Simulation summary

| Compound | Symmetry | Case | Method | Total magnetic moment per atom [μB per atom] |
|---|---|---|---|---|
| intermetallic RhCo | No. 166 | +3.6% biaxial (112̄0) strain at constant perpendicular cell length | PW91 | 1.2 |
| YCrGe₃ (yttrium chromium germanide) | No. 194 | AFM, alternating (0001) planes | WC | 0.0 |
| Fe3PdN | Pm-3m | - | BLYP | 1.7 |
| SrCr₂As₂ (strontium chromium arsenide) | No. 139 | uniaxial strain ε = +2.4% along [001] | PBE | 0.0 |
| Ba₄VRuO₈ (barium vanadium ruthenium oxide) | No. 123 | - | PBE+U | 0.0 |
| intermetallic FeRhNi₂ | No. 25 | - | LDA | 1.1 |
| LaScCr₂O₆ (lanthanum scandium chromium oxide) | No. 146 | under 5 GPa pressure | HSE06 | 0.0 |
| colquiriite-type CrCaLiF₆ | - | - | PBEsol+U | 0.3 |
| TiVO4 | C2/c | - | LDA | 0.2 |
| Mn₃SSe₂ | No. 12 | +1.5% (010) biaxial strain | PBEsol | 0.0 |
| CoAgAl2 | P4/mmm | -1.2% biaxial strain in the (001) plane | LDA | 0.0 |
| Co₂La₂O₃Se₂ | No. 139 | AFM, alternating (101) planes | PBE | 0.0 |